compound & symmetry & functional & calculated min. direct gap [eV] & mass per unit volume [g/cm³] & decomposition energy (negative if stable) [meV/atom] \\
\hline
barium lead fluoride Ba$_5$Pb$_{11}$F$_{32}$ & Pm & PBE0 & 6.74 & 7.21 & 26 \\
TaNaB$_2$O$_6$ & P2$_1$ & HSE06 & 5.85 & 3.97 & 18 \\